We ran scalar-relativistic CCSD(T) on an isolated pair of neutral Cu and Zr atoms (lowest electronic state found, classical scattering by the repulsive part of the potential, by centre-of-mass energy) (remark: not checked against measurements; less sure, as one determinant describes the pair poorly) and found that its momentum-transfer cross section (at 100 eV) is 3.84 Å², its momentum-transfer cross section (at 300 eV) is 2.42 Å², its momentum-transfer cross section (at 1000 eV) is 1.38 Å² and its momentum-transfer cross section (at 3000 eV) is 0.735 Å².

When a single gas-phase pair of neutral Sc and Rb atoms (energy: CM frame, scattering: classical, potential: repulsive part, state: lowest found) is calculated with scalar-relativistic PBE0 (remark: not checked against measurements), the momentum-transfer cross section (at 100 eV) is 4.36 Å², the momentum-transfer cross section (at 300 eV) is 2.54 Å², the momentum-transfer cross section (at 1000 eV) is 1.26 Å² and the momentum-transfer cross section (at 3000 eV) is 0.605 Å².

We ran scalar-relativistic r2SCAN on a single gas-phase pair of neutral Rb and Xe atoms (energy: CM frame, scattering: classical, potential: repulsive part, state: lowest found) (remark: not checked against measurements) and found that its momentum-transfer cross section (at 100 eV) is 6.20 Å², its momentum-transfer cross section (at 300 eV) is 3.60 Å², its momentum-transfer cross section (at 1000 eV) is 1.89 Å² and its momentum-transfer cross section (at 3000 eV) is 0.991 Å².

When a single gas-phase pair of neutral Cl and K atoms (energy: CM frame, scattering: classical, potential: repulsive part, state: lowest found) is calculated with scalar-relativistic LDA (remark: not checked against measurements), the momentum-transfer cross section (at 100 eV) is 3.45 Å², the momentum-transfer cross section (at 300 eV) is 1.99 Å², the momentum-transfer cross section (at 1000 eV) is 0.878 Å² and the momentum-transfer cross section (at 3000 eV) is 0.380 Å².